DFT results

formula	space group	case	theory	remark	result
ZrTa3Si4	Pm	+1.8% shear, axes [001] and [010]	PET-OMat-S (machine-learned potential)	-	E_strain 2.322 meV atom⁻¹; shear component of the stress tensor 2.592 GPa
ordered Sc0.5In0.5N	R-3m	+2% biaxial strain parallel to (0001)	GGA-PBEsol	-	E_strain 12.21 meV atom⁻¹; avg. in-plane stress (+ = tension) 8.158 GPa
wolframite-type MgWO4	P2/c	+0.8% biaxial strain in the (100) plane	PET-OMat-S+D3(BJ) (machine-learned potential)	-	E_strain 1.118 meV atom⁻¹; avg. in-plane stress (+ = tension) 1.982 GPa
Ga3AlO6	R3	-3% biaxial strain in the (0001) plane	GFN1-xTB (tight binding)	-	E_strain 18.60 meV atom⁻¹; avg. in-plane stress (+ = tension) -10.02 GPa
ordered Mg0.5Zn0.5O	P4/mmm	(001) in-plane biaxial strain of +3%, no out-of-plane cell relaxation	rigid-ion Morse (force field)	-	E_strain 19.11 meV atom⁻¹; avg. in-plane stress (+ = tension) 9.949 GPa
Pt3NiSi4	P21/m	+3.6% shear, axes [100] and [010]	PET-OMat-S (machine-learned potential)	-	E_strain 3.219 meV atom⁻¹; shear component of the stress tensor 1.950 GPa
YGe3	Cmcm	(001) in-plane biaxial strain of -3%, no out-of-plane cell relaxation	PET-MAD-S 1.6 (machine-learned potential)	-	E_strain 22.50 meV atom⁻¹; avg. in-plane stress (+ = tension) -6.293 GPa
MgZnSn2O6	R3	+1.2% biaxial strain in the (0001) plane	MACE-MPA-0 (machine-learned potential)	-	E_strain 3.420 meV atom⁻¹; avg. in-plane stress (+ = tension) 3.828 GPa
W2SSe2Te	Cm	+2.4% shear strain between [001] and [010]	rev-vdW-DF2	-	E_strain 2.791 meV atom⁻¹; shear component of the stress tensor 1.748 GPa
eta-AuSn4	Ccce	-2.25% biaxial strain parallel to (001)	r²SCAN	doubtful	E_strain 9.003 meV atom⁻¹
Al2NP	P3m1	-2.4% biaxial strain in the (0001) plane	RPBE	-	E_strain 13.03 meV atom⁻¹; avg. in-plane stress (+ = tension) -5.353 GPa
ordered Cd0.5Zn0.5Se	R3m	+4.5% biaxial strain parallel to (0001)	GGA-PBEsol	-	E_strain 28.15 meV atom⁻¹; avg. in-plane stress (+ = tension) 3.920 GPa
Ag2PbGeSe4	I-4	+2% uniaxial strain along [110]	GGA-PBE	-	E_strain 0.832 meV atom⁻¹; uniaxial stress (tension positive) 0.443 GPa
CuAu-ordered GaAlN2	P-4m2	+2% biaxial strain in the (001) plane, other dimensions held	vdW-DF	-	E_strain 10.56 meV atom⁻¹; avg. in-plane stress (+ = tension) 6.957 GPa
ordered In0.25Ga0.5Al0.25As	R3m	-2% [0001] uniaxial strain	PET-MAD-S 1.6 (machine-learned potential)	-	E_strain 3.546 meV atom⁻¹; uniaxial stress (tension positive) -2.365 GPa
La2In	P63/mmc	+2% biaxial strain parallel to (0001)	MACE-MPA-0 (machine-learned potential)	-	E_strain 6.565 meV atom⁻¹; avg. in-plane stress (+ = tension) 1.565 GPa
HfTi3AlN3	P-6m2	+1% [11-20] uniaxial strain	PET-OMat-S (machine-learned potential)	-	E_strain 1.112 meV atom⁻¹; uniaxial stress (tension positive) 2.919 GPa
CoNbS4	-	isolated sheet, +1.5% uniaxial strain along the shortest lattice vector	MACE-MPA-0+D3(BJ) (machine-learned potential)	-	E_strain 2.300 meV atom⁻¹; uniaxial stress as force per unit width (positive for tension) 1.678 N/m
Be2Zn3S3Se2	R3m	-1.5% biaxial strain parallel to (0001)	PET-OMAD-S (machine-learned potential)	-	E_strain 4.087 meV atom⁻¹; avg. in-plane stress (+ = tension) -2.433 GPa
ZrCl3	P63/mcm	-3.6% biaxial strain in the (10-10) plane, other dimensions held	PBE+D3(BJ)	-	E_strain 17.40 meV atom⁻¹; avg. in-plane stress (+ = tension) -2.974 GPa
ordered In0.6Ga0.4P0.8As0.2	R3m	-1.5% [0001] uniaxial strain	SevenNet-0 (machine-learned potential)	-	E_strain 1.352 meV atom⁻¹; uniaxial stress (tension positive) -1.159 GPa
VHfCN	P4/mmm	+2% biaxial strain in the (001) plane, other dimensions held	MACE-MPA-0 (machine-learned potential)	-	E_strain 15.30 meV atom⁻¹; avg. in-plane stress (+ = tension) 10.68 GPa
wurtzite AlSb	-	+2.4% biaxial strain parallel to (11-20)	MACE-MPA-0 (machine-learned potential)	-	E_strain 9.555 meV atom⁻¹; avg. in-plane stress (+ = tension) 2.091 GPa
CaBe2Ge2-type LaIr2Si2	-	+1% [001] uniaxial strain	GGA-PBE	-	E_strain 0.844 meV atom⁻¹; uniaxial stress (tension positive) 1.673 GPa